DFT results

| formula | space group | case | method | remark | result |
|---|---|---|---|---|---|
| Mg3Nb2O8 | C2/m | Cl substituting for O (next to 1 Nb), 1 in 16 | HSE06 | doubtful: it includes the strain energy of another functional's geometry | substitution energy 3.4 eV |
| Hf₃S₈V | P2/m | neutral S vacancy defect (site 3 of 4), 24 atoms/cell | rVV10 | - | density of electronic states g(E) within roughly 0.4 eV on either side of the Fermi level 0.487 states/eV per atom; spin polarization near the Fermi level 50.83 %; cell spin magnetic moment 3.562 Bohr magnetons; maximum site-projected spin moment 1.242 Bohr magnetons |
| AuCoNa₂O₄ (010) surface | Amm2 | 5.4 Å thin film | HSE06 | not the ground state | VBM depth below vacuum 5.5 eV |
| CaZn | P6₃/mmc | Mg replacing Zn (site 2 of 2), 1 out of 16 | optPBE-vdW | - | density of electronic states g(E) within roughly 0.4 eV on either side of the Fermi level 0.779 states/eV per atom |
| Y2Ni3TlGe4 | P-4m2 | - | LDA | - | calculated band gap 0.0 eV |
| Ta4Mo3 | C2/m | - | HSE06 | - | density of electronic states g(E) within roughly 0.2 eV on either side of the Fermi level 0.574 states/eV per atom |
| Mg₂Rh (10-10) surface | P-62m | 12.9 Å thin film | r2SCAN | - | mean nearest-neighbour (NN) spacing 2.622 angstrom; film thickness t from the outermost nuclear positions 11.27 angstrom; shortest nearest-neighbor distance 2.558 angstrom |
| BaF₆Rh | R-3m | S replacing F, 1 out of 18 | PBEsol | - | density of electronic states g(E) within roughly 0.4 eV on either side of the Fermi level 0.527 states/eV per atom; spin polarization near the Fermi level -28.43 %; cell spin magnetic moment 1.994 Bohr magnetons; maximum site-projected spin moment 0.508 Bohr magnetons |